Computed values

According to PBEsol, a neutral vacant barium site in Ba2LaCu2TaO8 (P4/mmm, No. 123) (28-site supercell) has a D(E) averaged from about 0.4 eV below to about 0.4 eV above E_F of 0.382 states/eV per atom.

According to optB86b-vdW, a substitutional phosphorus impurity at the tellurium site in SnSiTe (P4/nmm, No. 129) (1-in-8 replacement) has a D(E) averaged from about 0.4 eV below to about 0.4 eV above E_F of 0.413 states/eV per atom.

According to PBE, NbMoGe2Si2 (P1) has a D(E) averaged from about 0.4 eV below to about 0.4 eV above E_F of 0.304 states/eV per atom.

According to PBE, TaNbW2O8 (Cmmm, No. 65) has a D(E) averaged from about 0.4 eV below to about 0.4 eV above E_F of 0.363 states/eV per atom.

According to PBEsol, Cd substituting for Pd in PdPt3 (Pm-3m) (25% Cd) (remark: doubtful) has a D(E) averaged from about 0.4 eV below to about 0.4 eV above E_F of 1.302 states/eV per atom.

At the rSCAN level, a substitutional iron impurity at the platinum site in VPtS4 (P-3m1, No. 164) (1-in-4 replacement) shows a D(E) averaged from about 0.4 eV below to about 0.4 eV above E_F of 0.471 states/eV per atom, a spin polarisation near the Fermi level of 44.08 %, a net spin magnetization integrated over the cell of 5.995 μB and a largest on-site spin moment of 1.930 μB.

At the PBEsol level, W6C5 (C2/m, No. 12) shows a D(E) averaged from about 0.4 eV below to about 0.4 eV above E_F of 0.341 states/eV per atom.

At the r²SCAN level, Al2NP (R-3m) shows a D(E) averaged from about 0.4 eV below to about 0.4 eV above E_F of 0.166 states/eV per atom.

At the PBE level, Ru substituting for Fe in FeNi2 (I4/mmm) (1 in 9) shows a D(E) averaged from about 0.4 eV below to about 0.4 eV above E_F of 1.070 states/eV per atom, a spin polarisation near the Fermi level of -39.14 %, a net spin magnetization integrated over the cell of 32.66 μB and a largest on-site spin moment of 2.718 μB.

According to PBEsol, CoNiSi4 (P4/mmm, No. 123) ((001) biaxial strain, ε_∥ = -2%) has a D(E) averaged from about 0.4 eV below to about 0.4 eV above E_F of 0.184 states/eV per atom.

According to PBEsol, a substitutional bismuth impurity at the niobium site (site 1 of 5) in TaNb5N6 (Cm, No. 8) (1-in-15 replacement) has a D(E) averaged from about 0.4 eV below to about 0.4 eV above E_F of 0.249 states/eV per atom.

At the r²SCAN level, a substitutional platinum impurity at the copper site in C11b Hf2Cu (1-in-9 doping, with -0.8% equibiaxial strain parallel to (001)) shows a D(E) averaged from about 0.4 eV below to about 0.4 eV above E_F of 0.505 states/eV per atom.

At the LDA level, Co3Ni3Sn4S4 (Cm, No. 8) shows a D(E) averaged from about 0.4 eV below to about 0.4 eV above E_F of 0.638 states/eV per atom.

According to PBEsol, a neutral vacant phosphorus site (site 2 of 2) in Ga3P2Sb (P3m1, No. 156) (24-site supercell) has a D(E) averaged from about 0.4 eV below to about 0.4 eV above E_F of 0.141 states/eV per atom.

At the PBE level, B2 FeCo (Pm-3m, No. 221) (remark: doubtful) shows a D(E) averaged from about 0.4 eV below to about 0.4 eV above E_F of 0.686 states/eV per atom and a spin polarisation near the Fermi level of -56.48 %.

At the r²SCAN level, Hf3CN2 (P2_1/m, No. 11) shows a D(E) averaged from about 0.4 eV below to about 0.4 eV above E_F of 0.245 states/eV per atom.